Calculated properties

| formula | space group | system | functional | remark | result |
|---|---|---|---|---|---|
| Mg₅Si₃ | I4/mcm, No. 140 | - | LDA | - | density of states within about 0.4 eV of the Fermi energy 0.344 states/eV per atom |
| ScFe8Al3 | P3m1 | In substituting for Al (next to 4 Al and 12 Fe), 1 in 9 | PBEsol | - | density of states within about 0.4 eV of the Fermi energy 1.080 states/eV per atom; electron spin polarization in an energy window around EF -0.15 %; net spin magnetisation per cell 25.11 Bohr magnetons; maximum spin magnetic moment on a single atom 1.389 Bohr magnetons |
| KV3Sb5 | P6/mmm | - | OFR2 | - | density of states within about 0.4 eV of the Fermi energy 0.585 states/eV per atom |
| fluorite-type Al₂Pt | Fm3̄m, No. 225 | chromium dopant on an aluminum site (CrAl), 1 in every 16 substituted | optPBE-vdW | - | density of states within about 0.4 eV of the Fermi energy 0.413 states/eV per atom; electron spin polarization in an energy window around EF -0.71 %; net spin magnetisation per cell 3.454 Bohr magnetons; maximum spin magnetic moment on a single atom 3.139 Bohr magnetons |
| Zn₄Mg₆Sr | P6̄m2, No. 187 | - | HISS | - | density of states within about 0.4 eV of the Fermi energy 0.309 states/eV per atom |
| B2 RuV | Pm3̄m, No. 221 | lutetium dopant on a vanadium site (Lu_V), dopant: Lu, 12.5% | MS0 | - | density of states within about 0.4 eV of the Fermi energy 0.744 states/eV per atom |
| AlZn₂Pt₅ | Pbam, No. 55 | gold dopant on a platinum site (AuPt) (next to 1 Al, 7 Pt and 4 Zn), 1 in every 20 substituted | HSE06 | - | density of states within about 0.4 eV of the Fermi energy 0.234 states/eV per atom |
| Cu₂Au₃Ge | P4/mmm, No. 123 | arsenic dopant on a germanium site (AsGe), 1 in every 4 substituted | r2SCAN+SOC | doubtful | density of states within about 0.4 eV of the Fermi energy 0.333 states/eV per atom |
| In6NPSb4 | Pmm2 | - | PBEsol | - | density of states within about 0.4 eV of the Fermi energy 0.133 states/eV per atom |
| Nb3W2Mo4 | P-3m1 | V substituting for Mo (next to 4 Nb and 4 W), 1 in 16 | HSE06 | - | density of states within about 0.4 eV of the Fermi energy 0.448 states/eV per atom |
| Ga₃CuIr₄La₂ | P4̄m2, No. 115 | - | r2SCAN | - | density of states within about 0.4 eV of the Fermi energy 0.427 states/eV per atom |
| La2FeZnO6 | R-3 | - | PBEsol | - | density of states within about 0.4 eV of the Fermi energy 0.381 states/eV per atom; electron spin polarization in an energy window around EF -97.19 %; maximum spin magnetic moment on a single atom 1.639 Bohr magnetons |
| Pd₉WMg₂ | P4/mmm, No. 123 | - | r2SCAN | - | density of states within about 0.4 eV of the Fermi energy 0.626 states/eV per atom |
| InRh₂Mg | P4/mmm, No. 123 | neutral indium-on-magnesium antisite (InMg), supercell of 32 atoms | r2SCAN | - | density of states within about 0.4 eV of the Fermi energy 0.303 states/eV per atom |
| Ga₄InAs₂Sb₃ | R3m, No. 160 | germanium dopant on an antimony site (GeSb) (site 3 of 3), 1 in every 9 substituted | r2SCAN+SOC | - | density of states within about 0.4 eV of the Fermi energy 0.138 states/eV per atom |
| PtCo₂Fe₉ | P4/mmm, No. 123 | neutral platinum-on-iron antisite (PtFe) (next to 4 Co and 10 Fe), supercell of 24 atoms | PBEsol | - | density of states within about 0.4 eV of the Fermi energy 0.831 states/eV per atom; electron spin polarization in an energy window around EF -30.08 %; net spin magnetisation per cell 52.74 Bohr magnetons; maximum spin magnetic moment on a single atom 2.740 Bohr magnetons |